First-principles data

## SrMgMo₆S₈ [P1, #1]
r2SCAN+rVV10 results
shear modulus G: 34 GPa
E-modulus: 89 GPa

## Li₁₅CuNi₄(PO₄)₈ [P1, #1]
r2SCAN+U results
crystallographic density D_x: 2.98 g/cm³
formation energy ΔE_cp relative to the most competing phases: 43 meV atom⁻¹